{"formula": "FePd7", "sg": "Fm-3m", "case": "+0.75% equibiaxial strain in (110)", "xc": "MEAM (force field)", "energy relative to the unstrained cell [meV/atom]": 1.250, "mean in-plane stress, positive in tension [GPa]": 1.839}
{"formula": "SnTe", "sg": "Pnma", "case": "+2.4% biaxial strain in the (100) plane, other dimensions held", "xc": "r²SCAN+rVV10", "energy relative to the unstrained cell [meV/atom]": 8.003, "mean in-plane stress, positive in tension [GPa]": 1.567}